Simulation summary

Compound & Symmetry & Method & Reflectance (450 nm) [%] & Reflectance (550 nm) [%] & Reflectance (633 nm) [%] & Reflectance (650 nm) [%] \\
\hline
Y₃Pt₂Au & P4/mmm & r2SCAN meta-GGA & 30 & 41 & 52 & 53 \\